Computed values

Formula & Symmetry & System & Method & Result \\
\hline
Hf$_4$SeS & P-6m2 & Zr substitutional on Hf (3-fold site), substituted fraction x = 1/16 & LDA & electronic density of states near the Fermi level (within about 0.4 eV) 0.491 states/eV per atom \\
Nb5Si3 & Fmmm & Mn substituting for Nb (4-fold site), 1 in 20 & HSE06 & electronic density of states near the Fermi level (within about 0.4 eV) 0.311 states/eV per atom; spin polarization near the Fermi level 12.40 %; net spin magnetisation per cell 3.202 μ_B; largest on-site spin moment 3.641 μ_B \\
La6CuSe5 & C2/m & - & r2SCAN+SOC & electronic density of states near the Fermi level (within about 0.4 eV) 0.614 states/eV per atom \\
V$_2$PdAuS$_4$ & P-3m1 & Sn substitutional on vanadium, substituted fraction x = 1/8 & MN15-L & electronic density of states near the Fermi level (within about 0.4 eV) 0.336 states/eV per atom; spin polarization near the Fermi level 16.97 %; net spin magnetisation per cell 2.337 μ_B; largest on-site spin moment 1.128 μ_B \\
BaPd$_2$P & I4$_1$/amd & neutral C interstitial, supercell of 32 atoms & rMS-RPBEl & electronic density of states near the Fermi level (within about 0.4 eV) 0.309 states/eV per atom \\
VCo4Al5 & P4/mmm & neutral Co vacancy (site 2 of 2), 40-atom cell & MS-B86bl & electronic density of states near the Fermi level (within about 0.4 eV) 0.453 states/eV per atom \\
Y$_3$WO$_7$ & C222$_1$ & S substitutional on O (site 2 of 5), substituted fraction x = 1/28 & vdW-DF2 & electronic density of states near the Fermi level (within about 0.4 eV) 0.083 states/eV per atom \\
RhAl$_2$Cu$_2$ & P4/m & - & r2SCAN & electronic density of states near the Fermi level (within about 0.4 eV) 0.346 states/eV per atom \\
ZnIn$_4$Ga$_5$ & P1 & Ge substitutional on Ga (site 2 of 5), substituted fraction x = 1/15 & BEEF-vdW & electronic density of states near the Fermi level (within about 0.4 eV) 0.391 states/eV per atom \\
Ti$_4$MnAu$_3$ & P4/mmm & - & HSE06 & electronic density of states near the Fermi level (within about 0.4 eV) 0.435 states/eV per atom \\
monoclinic WP$_2$ & - & - & mBEEF & electronic density of states near the Fermi level (within about 0.4 eV) 0.301 states/eV per atom \\
Zr$_7$As$_4$ & P-1 & Pb substitutional on As (site 4 of 4), substituted fraction x = 1/16 & HSE06 & electronic density of states near the Fermi level (within about 0.4 eV) 0.499 states/eV per atom \\